Computed values

HSE06 on r2SCAN geometries gives a Zn atom (bonded to 4 O at 1.87 to 2.28 Å) in amorphous In-Zn oxide (In:Zn = 1:3) (defect-free, quenched sample 4) (remark: such values missed their lab check; a learned potential made the glass) a ⁶⁷Zn quadrupole coupling C_Q (eQV_zz/h) of 41.4 MHz.

LDA on r2SCAN+rVV10 geometries gives a freestanding HfO2 membrane with (011) faces and 8 cation layers, derived from the monoclinic P21/c polymorph (with 2 H2O taken up on each face per 37 Å² cell) (remark: not checked against measurements; sensitive to the arrangement of H) an abs. face-to-face vacuum-level offset of 0.01 eV.

r2SCAN on r2SCAN+rVV10 geometries predicts that a surface O atom (bonded to H and Si, and to Al of the adsorbate; donating an H bond to O; level with the adsorbate-free surface's top heavy atom) beside intact adsorbed AlF3 on hydroxylated α-cristobalite SiO2(101) (single silanols, 4.9 OH/nm²) (coverage 0.61 per nm²) has a Q_Bader of O (ground state) of -1.53 e and a QTAIM charge of O in the presence of the core hole, including the hole's charge of -0.92 e.

RPBE at r2SCAN's lattice gives the C_i-Bi_Si complex in silicon (charge +1, Cs symmetry, local vibrational mode: the 3rd highest of 3, mostly of atoms other than the defect's C) a harmonic vibrational frequency (64-site supercell, single k-point) of 533 cm-1.

DFT (PBEsol) predicts that Ti_i in trigonal Al3Ni2 [P-3m1] (remark: not checked against measurements) has a relative formation energy of Ti (most stable site = 0) under extreme Ni-rich conditions, at which a native defect forms at no energy cost of 0.00 eV, a relative formation energy of Ti (most stable site = 0) under extreme Al-rich conditions, at which a native defect forms at no energy cost of 0.00 eV and a relative formation energy of Ti (most stable site = 0) at chemical potentials midway between the two limits of 0.00 eV.

transition-state theory with Eckart tunneling on r2SCAN-D4//ωB97X-D3(BJ) predicts that the gas-phase oxidative addition Pt(CH3)2(cod) + CH3OH → PtH(CH3O)(CH3)2(cod) (cod: 1,5-cyclooctadiene) (remark: the same calculation in ωB97M-V missed its lab check on rates; part of the path wasn't followed, so the barrier may be higher; may be far slower at low pressure) has a log10 of the high-pressure-limit rate constant (cm³ molecule⁻¹ s⁻¹) at 100 °C of -37.2, a log10 of the high-pressure-limit rate constant (cm³ molecule⁻¹ s⁻¹) at 200 °C of -32.3, a log10 of the high-pressure-limit rate constant (cm³ molecule⁻¹ s⁻¹) at 300 °C of -29.1 and a log10 of the high-pressure-limit rate constant (cm³ molecule⁻¹ s⁻¹) at 400 °C of -26.8.

rev-vdW-DF2 gives the reaction HI* → H* + I* on Al-terminated θ-CuAl2(001) precovered with 10.9 F per nm² (1.46 nm² cell) (remark: this method missed its lab check on clean surfaces' barriers; the layer has a lower arrangement that the search missed; the surface itself rearranges; counts from the reactant's rearranged layer; the top may be too high, as its layer is in a higher form than the reactant's; the search may have missed a lower arrangement of the layer; may include a further rebuilding of the surface; any barrier to entering the layer is left out; only an estimate, as no saddle converged; the top lies below the separated reactants or products) a transition-state energy referenced to the vapor-phase reactant of -0.06 eV.

ωB97M-V//r2SCAN+rVV10 predicts that the reaction SiH4(g) + Cl* → SiH3* + HCl(g) (exchange with a surface group; the two bonds swap partners) at a surface Ge atom next to Si on Cl-terminated Si(001)-(2×1) (2.36 nm² cell) (remark: not checked against measurements) has an E_ads of the unreacted molecule (negative = bound) of -0.16 eV.

LAK with a full core hole on r2SCAN geometries gives an O atom (neighbours Ga at 1.85 Å (which has 4 O), Zn at 1.89 Å (4 O), In at 2.10 Å (5 O)) in a-InGaZnO4 at a low density of 5.53 g/cm³ (defect-free, quenched sample 3, 1 eV broadening, energy scale calibrated to ZnO's measured peak) (remark: not checked against measurements; a learned potential made the glass) a X-ray absorption cross section at the single peak of the oxygen K edge of 1.03 Mb.

CCSD(T)//ωB97X-D3(BJ) gives dissociative electron ionisation of isolated PbI3 to PbI2⁺ + I + 2e⁻ (cation rearranged) (remark: not checked against measurements) a thermochemical onset at 0 K of 9.12 eV.

r2SCAN+rVV10 gives the tetragonal (P42/nmc) phase of HfO2 doped with Sc on 6.25% of cation sites, with 1.56% of the O sites vacant for charge compensation (clamped to the polar phase's (111) plane at +1% biaxial strain, in its own lowest orientation, one quasi-random Hf30Sc2O63 cell) (remark: this method missed its lab check; the tetragonal cell is distorted, and is tetragonal only on average) an average clamped static dielectric constant of 29.7, a static permittivity normal to the film at fixed strain, with its fourfold axis at about 55° to the film's normal of 30.6, a minimum principal value of the static relative permittivity tensor at fixed strain of 19.9, an intermediate principal clamped static permittivity ε^S of 33.4 and a greatest principal value of the static relative permittivity tensor at zero strain change of 36.0.

HSE06-D3(BJ)//r2SCAN+rVV10 gives the reaction N-H* + Ru(EtCp)(dmpd) → N-Ru(dmpd)* + EtCpH (Ru(EtCp)(dmpd) = (2,4-dimethylpentadienyl)(ethylcyclopentadienyl)ruthenium) at a full inhibitor layer of acetylacetone (enol) (bound by Hacac + NH2* → C5H7O2* + NH3; 3.4 per nm²), less one molecule per cell, on amorphous Si3N4, surface groups: 4.3 NH2/nm² + 4.3 NH/nm² (1.16 nm² cell) (remark: not checked against measurements; a spectator ligand has slipped on or left its metal; crowded by its periodic images; its edge-sharing tetrahedra may be unusually reactive; one patch of a glass that a learned potential made; the slab has a lower form) a reaction barrier from the adsorbed state of 3.77 eV.

harmonic transition-state theory on rev-vdW-DF2 gives C54-TiSi2(111), Si-terminated: cyclo[CH(SiI)CHCHCHCH]* → cyclo[CH(Si)CHCHCHCH]* + I* (remark: this method missed its lab check on barriers; no saddle, as the path falls straight to the products) a log10(k1/s⁻¹), forward step, T = 200 °C of 8.6, a log10(k1/s⁻¹), forward step, T = 300 °C of 8.9, a log10(k1/s⁻¹), forward step, T = 400 °C of 9.1 and a log10 of the backward rate constant in site⁻¹ s⁻¹ at 300 °C and unit coverages of 8.8.

harmonic transition-state theory on r2SCAN+rVV10//rev-vdW-DF2 gives HCOOH(ads) → CHOH(ads) + O(ads) on the Cu(111) surface (remark: the same calculation in rev-vdW-DF2 missed its lab check on barriers) a log10(k1/s⁻¹), forward step, T = 200 °C of -6.6, a log10(k1/s⁻¹), forward step, T = 300 °C of -3.4, a log10(k1/s⁻¹), forward step, T = 400 °C of -1.2, a log10 of the backward rate constant in site⁻¹ s⁻¹ at 300 °C and unit coverages of 9.5 and a log10 of the reactive uptake coefficient per gas-surface collision at T = 300 °C of -14.2.

r2SCAN+rVV10 predicts that the reaction Si-O + H2O → Si-OH + H-O of one molecule with one Si-O bond in amorphous HfSiO4 (at one 1.62 Å bond picked as typical, with the attacked Si bonded to 4 O, and the leaving O to 2 Si at an angle of 140° to the bond, in the product) (remark: a learned potential made the glass; other bonds change too) has a Bader charge on Si at the site of attack of 3.24 e, a q_Bader(leaving O) of -1.48 e, a q_Bader(O of the molecule) of -1.44 e and a QTAIM charge of the transferred H atom of 0.68 e.

r2SCAN+rVV10 gives a ferroelectric o-phase (Pca21) Hf0.5Zr0.5O2 (001) layer between two grounded Mo (111) contacts (8 cation planes thick, ordered alloy, bcc Mo strained to fit the film, abrupt single-domain model, polarization counted from cubic fluorite) (remark: not checked against measurements; the electrode is strained by up to 6.3%; an electrode reconstructed) a zero-field OOP polarization of the mid-film geometry (ref. cubic fluorite) of 64.4 μC cm⁻², an electric displacement at the centre of the film of 66.5 μC cm⁻² and a perpendicular strain ε⊥ at the centre of the film, measured from bulk with the same in-plane lattice of -0.4 %.

PBE0-D3(BJ) predicts that gaseous [Y(nPr)3]2 has a total dipole moment of 0.71 D, a highest occupied molecular orbital (HOMO) energy of -5.58 eV, a calculated ε_LUMO − ε_HOMO of 5.12 eV, a ZPE of 1442.1 kJ mol⁻¹, an entropy at 298 K and standard pressure of 878 J/(mol K) and a harmonic wavenumber of the strongest infrared band of 2722 cm-1.

r2SCAN meta-GGA gives an O atom (bonded to 1 In, 1 Ga and 1 Zn; 3.08 Å from the defect) at an O vacancy holding one H (charge +1; as H on metal; the missing O was bonded to 1 In, 1 Ga and 2 Zn; nearest metals Ga at 1.9 Å, Zn at 2.0 Å, Zn at 2.4 Å, In at 2.8 Å and Zn at 3.6 Å) in amorphous InGaZnO_x (In/Ga/Zn molar ratio 1/3/6) (remark: such values missed their lab check; a learned potential made the glass) an electric quadrupole coupling constant C_Q of the O-17 nucleus of 4.41 MHz and a quadrupolar asymmetry of 0.62.

TASK on r2SCAN geometries gives Si (Fd-3m) with N on 0.781% of the Si sites (3.9×10²⁰ cm⁻³) (periodic array of neutral dopants, at the undoped r2SCAN lattice, site symmetry 3m, no spin-orbit coupling) (remark: not checked against measurements; another form is close in energy, and other methods may prefer it; the conduction band edge is ill-defined) a spin-down (minority) shift on doping of the lowest branch of the split conduction band edge of -0.113 eV, a share of the minority-spin CBM spectral weight carried by the lowest split level of 48 %, a ΔE on doping, 2nd-lowest split CBM level (minority spin) of 0.101 eV, a minority-spin spectral weight of the second-lowest level of the split conduction band edge of 29 %, a shift on doping of the third-lowest level into which the conduction band edge splits (minority spin) of 0.234 eV and a spectral weight of the third-lowest level into which the conduction band edge splits (minority spin) of 20 %.

HSE06 + Boltzmann transport with a constant mean free path gives ScIr3B4 [P63/m] (r2SCAN structure) (remark: the same calculation in r2SCAN missed its lab check) an ordinary low-field Hall coefficient RH for B ∥ a at 295 K (negative for electrons) of 38.3 ×10⁻¹⁰ m³/C, a 295 K low-field ordinary Hall coefficient (B along c, electrons negative, holes positive) of 18.1 ×10⁻¹⁰ m³/C and an orientationally averaged weak-field ordinary Hall coefficient at 295 K of 31.6 ×10⁻¹⁰ m³/C.

r2SCAN with semicore states gives a Zn atom (bonded to 4 O at 1.89 to 2.01 Å) in a-Ga-Zn-O (cation ratio Ga:Zn = 1:1) (defect-free, quenched sample 2) (remark: such values missed their lab check; a learned potential made the glass) a ⁶⁷Zn quadrupole coupling C_Q (eQV_zz/h) of 17.7 MHz.

CCSD(T)//ωB97X-D3(BJ) gives gaseous HfCl(OMe) (name: chloro(methoxo)hafnium) (remark: not checked against measurements) a vertical detachment energy (VDE) of the anion of 0.80 eV.

DFT (PBEsol) gives wurtzite Al0.67Sc0.33N with Ga on 50% of the cation sites (stress-free, one quasi-random Ga24Sc16Al8N48 cell, uniform polarization reversal through the layered hexagonal structure) a switched charge density along c divided by two (Ps) of 116.1 μC cm⁻².

HSE06 hybrid DFT predicts that Bi_P in indium(III) phosphide has a d_min(Bi–In), q = +1 of 2.77 Å, a distance of the Bi atom from the lattice site, charge +1 of 0.03 Å, a d_min(Bi–In), q = 0 of 2.76 Å and a distance of the Bi atom from the lattice site, charge 0 of 0.00 Å.

a collision-limit estimate on ωB97M(2)//PBE0-D3(BJ) predicts that the gas-phase reaction Pb(OEt)4 → Pb(OEt)3 + OEt (remark: not checked against measurements) has a log10 k∞ (s⁻¹), upper bound, 200 °C of -1.5, a log10 k∞ (s⁻¹), upper bound, 300 °C of 2.4 and a log10 k∞ (s⁻¹), upper bound, 400 °C of 5.2.

rev-vdW-DF2//r2SCAN+rVV10 gives an inhibitor layer of butyltrihydroxysilane (bound by Si(nBu)(OH)3 → SiC4H11O3* + ½ H2) on bare Mo(110) (1.54 nm² cell) (remark: r2SCAN+rVV10 missed its lab check on layers' densities and losses; its electronic state is in doubt) an incremental reaction energy per molecule from 3.9 to 4.6 molecules per nm² of -2.39 eV, an incremental reaction energy per molecule from 4.6 to 5.2 molecules per nm² of -1.13 eV and an incremental reaction energy per molecule from 5.2 to 5.9 molecules per nm² of -0.27 eV.

r2SCAN (VASP) predicts that W substituting for Al at an intrinsic stacking fault (ISF) on (111) in cubic aluminum [Fm-3m] (remark: a relaxation didn't converge) has a relaxation volume at a bulk-like site far from the fault plane of -3.1 Å3.

ωB97M-V/C-PCM//B3LYP-D4 predicts that the wet-etch step in which aqueous HF2⁻ breaks the Si-N bond of the SiCN cluster model Si(NH2)3-NHSi(CH3)3 (3 further explicit waters, etchant at 1 mol/L, associative path) (remark: this method missed its lab check) has a TS4 Gibbs energy ΔG referenced to the separate reactants at 25 °C (Si–N bond rupture) of 22.5 kJ mol⁻¹ and a ΔGPC relative to isolated reactants (T = 25 °C) of 1.0 kJ mol⁻¹.

B2GP-PLYP-D3(BJ)//ωB97X-D3(BJ) predicts that the gas-phase EI fragmentation MnO2 + e⁻ → [MnO]⁺ + O + 2e⁻ (remark: not checked against measurements; spin-contaminated) has a thermochemical onset at 0 K of 12.63 eV.

PBE0-D3(BJ) predicts that the gas-phase reaction Mo((CH3)3CN)2Cl2 → Mo(CH3C(CH3)N)((CH3)3CN)Cl2 + CH3 (remark: not checked against measurements) has an enthalpy change for the reaction at 298 K of 248.1 kJ mol⁻¹ and a reaction entropy ΔS at T = 298 K and p = 1 bar of 198 J/(mol K).

r2SCAN ΔSCF on r2SCAN+rVV10 geometries gives a surface Ni atom (bonded to 4 Si, and to N of the adsorbate; level with the adsorbate-free surface's top heavy atom) beside reacted NF3 (split into N (on Ni and Si) and 3 × F (on Si)) on clean NiSi(010) surface (indexed in Pnma with b as the shortest axis) (coverage 0.89 per nm²) (remark: its lab check passed, but had no case like this; the thin slab distorts; the surface is metastable, as it has a lower form; other products may be lower) a ΔEB(Ni 2p3/2) relative to the substrate line of -1.03 eV, an initial-state contribution to the Ni 2p3/2 core-level shift relative to the substrate peak of -0.81 eV and a final-state component of the Ni 2p3/2 CLS (referenced to the substrate line) of -0.22 eV.

scalar-relativistic r2SCAN predicts that an isolated neutral O–Zn atom pair (lowest electronic state found) has an energy of the highest occupied orbital at an internuclear distance of 1.5 Å of -6.42 eV and an energy of the highest occupied orbital at an internuclear distance of 1.6 Å of -6.21 eV.